According to a collision-limit estimate on r2SCAN-D4//PBE0-D3(BJ), the gas-phase reaction BiCl2(NH2) → BiCl2 + NH2 (remark: not checked against measurements) has a log10 k∞ (s⁻¹), upper bound, 200 °C of -7.0, a log10 k∞ (s⁻¹), upper bound, 300 °C of -2.7 and a log10 k∞ (s⁻¹), upper bound, 400 °C of 0.3.

According to a collision-limit estimate on PBE0-D3(BJ), the gas-phase reaction Ga(dmp)3 → Ga(dmp)2 + dmp (dmp: 3-dimethylaminopropyl) (remark: not checked against measurements) has a log10 k∞ (s⁻¹), upper bound, 200 °C of -10.8, a log10 k∞ (s⁻¹), upper bound, 300 °C of -5.0 and a log10 k∞ (s⁻¹), upper bound, 400 °C of -1.0.

According to a collision-limit estimate on ωB97M(2)//PBE0-D3(BJ), the gas-phase reaction AlF(OH)2 → AlF(OH) + OH (remark: not checked against measurements) has a log10 k∞ (s⁻¹), upper bound, 200 °C of -40.5, a log10 k∞ (s⁻¹), upper bound, 300 °C of -30.3 and a log10 k∞ (s⁻¹), upper bound, 400 °C of -23.2.

At the a collision-limit estimate on CCSD(T)//PBE0-D3(BJ) level, the gas-phase reaction TeCl(OMe) → TeCl + OMe (remark: not checked against measurements; spin-orbit coupling is treated only roughly) shows a log10 k∞ (s⁻¹), upper bound, 200 °C of -7.1, a log10 k∞ (s⁻¹), upper bound, 300 °C of -2.9 and a log10 k∞ (s⁻¹), upper bound, 400 °C of 0.1.

According to a collision-limit estimate on PBE0-D3(BJ), the gas-phase reaction HfCl2(NMe2)2 → HfCl(NMe2)2 + Cl (remark: not checked against measurements) has a log10 k∞ (s⁻¹), upper bound, 200 °C of -40.8, a log10 k∞ (s⁻¹), upper bound, 300 °C of -30.8 and a log10 k∞ (s⁻¹), upper bound, 400 °C of -23.7.

According to a collision-limit estimate on PBE0-D3(BJ), the gas-phase reaction BiCl2(SH) → BiCl2 + SH (remark: not checked against measurements) has a log10 k∞ (s⁻¹), upper bound, 200 °C of -7.7, a log10 k∞ (s⁻¹), upper bound, 300 °C of -3.3 and a log10 k∞ (s⁻¹), upper bound, 400 °C of -0.3.

At the a collision-limit estimate on PBE0-D3(BJ) level, the gas-phase reaction SnCl3(NC4H8) → SnCl3 + NC4H8 (NC4H8: pyrrolidino) (remark: not checked against measurements) shows a log10 k∞ (s⁻¹), upper bound, 200 °C of -5.1, a log10 k∞ (s⁻¹), upper bound, 300 °C of -0.7 and a log10 k∞ (s⁻¹), upper bound, 400 °C of 2.3.

At the a collision-limit estimate on ωB97M(2)//PBE0-D3(BJ) level, the gas-phase reaction ReCp(CO)2(NH3) → ReCp(CO)2 + NH3 (remark: not checked against measurements) shows a log10 k∞ (s⁻¹), upper bound, 200 °C of -0.7, a log10 k∞ (s⁻¹), upper bound, 300 °C of 2.5 and a log10 k∞ (s⁻¹), upper bound, 400 °C of 4.7.

At the a collision-limit estimate on ωB97M(2)//PBE0-D3(BJ) level, the gas-phase reaction MoOCl3 → MoOCl2 + Cl (remark: not checked against measurements) shows a log10 k∞ (s⁻¹), upper bound, 200 °C of -19.3, a log10 k∞ (s⁻¹), upper bound, 300 °C of -13.0 and a log10 k∞ (s⁻¹), upper bound, 400 °C of -8.6.

According to a collision-limit estimate on ωB97M(2)//PBE0-D3(BJ), the gas-phase reaction Be(NEt2)2 → Be(NEt2) + NEt2 (remark: not checked against measurements) has a log10 k∞ (s⁻¹), upper bound, 200 °C of -27.9, a log10 k∞ (s⁻¹), upper bound, 300 °C of -19.6 and a log10 k∞ (s⁻¹), upper bound, 400 °C of -13.8.

At the a collision-limit estimate on ωB97M-V//PBE0-D3(BJ) level, the gas-phase reaction Mn(mmp)2 → Mn(mmp) + mmp (mmp: 1-methoxy-2-methyl-2-propoxo) (remark: not checked against measurements) shows a log10 k∞ (s⁻¹), upper bound, 200 °C of -26.6, a log10 k∞ (s⁻¹), upper bound, 300 °C of -18.3 and a log10 k∞ (s⁻¹), upper bound, 400 °C of -12.4.

According to a collision-limit estimate on r2SCAN-D4//PBE0-D3(BJ), the gas-phase reaction YHCl2 → YCl2 + H (remark: not checked against measurements) has a log10 k∞ (s⁻¹), upper bound, 200 °C of -15.7, a log10 k∞ (s⁻¹), upper bound, 300 °C of -10.1 and a log10 k∞ (s⁻¹), upper bound, 400 °C of -6.2.

At the a collision-limit estimate on ωB97M(2)//PBE0-D3(BJ) level, the gas-phase reaction [La(NH2)3]2 → 2 La(NH2)3 (remark: not checked against measurements) shows a log10 k∞ (s⁻¹), upper bound, 200 °C of -8.0, a log10 k∞ (s⁻¹), upper bound, 300 °C of -3.2 and a log10 k∞ (s⁻¹), upper bound, 400 °C of 0.1.

At the a collision-limit estimate on r2SCAN-D4//PBE0-D3(BJ) level, the gas-phase reaction Hf(MeCp)(NH2)3 → Hf(MeCp)(NH2)2 + NH2 (remark: not checked against measurements) shows a log10 k∞ (s⁻¹), upper bound, 200 °C of -25.8, a log10 k∞ (s⁻¹), upper bound, 300 °C of -18.1 and a log10 k∞ (s⁻¹), upper bound, 400 °C of -12.7.

According to a collision-limit estimate on ωB97M-V//PBE0-D3(BJ), the gas-phase reaction Cu(acac)(PEt3) → Cu(acac) + PEt3 (acac: acetylacetonato) (remark: not checked against measurements) has a log10 k∞ (s⁻¹), upper bound, 200 °C of -1.1, a log10 k∞ (s⁻¹), upper bound, 300 °C of 2.3 and a log10 k∞ (s⁻¹), upper bound, 400 °C of 4.7.

According to a collision-limit estimate on PBE0-D3(BJ), the gas-phase reaction InH2(NH2) → InH2 + NH2 (remark: not checked against measurements) has a log10 k∞ (s⁻¹), upper bound, 200 °C of -16.9, a log10 k∞ (s⁻¹), upper bound, 300 °C of -10.9 and a log10 k∞ (s⁻¹), upper bound, 400 °C of -6.7.

At the a collision-limit estimate on r2SCAN-D4//PBE0-D3(BJ) level, the gas-phase reaction SiH3(NiPr2) → SiH2(NiPr2) + H (remark: not checked against measurements) shows a log10 k∞ (s⁻¹), upper bound, 200 °C of -22.1, a log10 k∞ (s⁻¹), upper bound, 300 °C of -15.3 and a log10 k∞ (s⁻¹), upper bound, 400 °C of -10.5.

At the a collision-limit estimate on PBE0-D3(BJ) level, the gas-phase reaction WI3 → WI2 + I (remark: not checked against measurements) shows a log10 k∞ (s⁻¹), upper bound, 200 °C of -15.4, a log10 k∞ (s⁻¹), upper bound, 300 °C of -9.7 and a log10 k∞ (s⁻¹), upper bound, 400 °C of -5.7.

According to a collision-limit estimate on r2SCAN-D4//PBE0-D3(BJ), the gas-phase reaction Co(MeCp)(C2H4)2 → Co(MeCp)(C2H4) + C2H4 (remark: not checked against measurements) has a log10 k∞ (s⁻¹), upper bound, 200 °C of 8.5, a log10 k∞ (s⁻¹), upper bound, 300 °C of 10.5 and a log10 k∞ (s⁻¹), upper bound, 400 °C of 11.9.

According to a collision-limit estimate on PBE0-D3(BJ), the gas-phase reaction PbCl2 → PbCl + Cl (remark: not checked against measurements; spin-orbit coupling is treated only roughly) has a log10 k∞ (s⁻¹), upper bound, 200 °C of -20.4, a log10 k∞ (s⁻¹), upper bound, 300 °C of -14.1 and a log10 k∞ (s⁻¹), upper bound, 400 °C of -9.7.

At the a collision-limit estimate on PBE0-D3(BJ) level, the gas-phase reaction LuEt3 → LuEt2 + Et (remark: not checked against measurements) shows a log10 k∞ (s⁻¹), upper bound, 200 °C of -7.2, a log10 k∞ (s⁻¹), upper bound, 300 °C of -2.4 and a log10 k∞ (s⁻¹), upper bound, 400 °C of 1.0.

At the a collision-limit estimate on PBE0-D3(BJ) level, the gas-phase reaction Rh(thd)(C2H4)2 → Rh(C2H4)2 + thd (thd: 2,2,6,6-tetramethyl-3,5-heptanedionato) (remark: not checked against measurements) shows a log10 k∞ (s⁻¹), upper bound, 200 °C of -17.7, a log10 k∞ (s⁻¹), upper bound, 300 °C of -10.7 and a log10 k∞ (s⁻¹), upper bound, 400 °C of -5.8.

According to a collision-limit estimate on PBE0-D3(BJ), the gas-phase reaction TiCl4(py) → TiCl4 + pyridine (py: pyridine) (remark: not checked against measurements) has a log10 k∞ (s⁻¹), upper bound, 200 °C of 11.0, a log10 k∞ (s⁻¹), upper bound, 300 °C of 12.3 and a log10 k∞ (s⁻¹), upper bound, 400 °C of 13.1.

According to a collision-limit estimate on ωB97M(2)//PBE0-D3(BJ), the gas-phase reaction [Zn(CF3)2]2 → 2 Zn(CF3)2 (remark: not checked against measurements; the dimer is a loose pair) has a log10 k∞ (s⁻¹), upper bound, 200 °C of 12.2.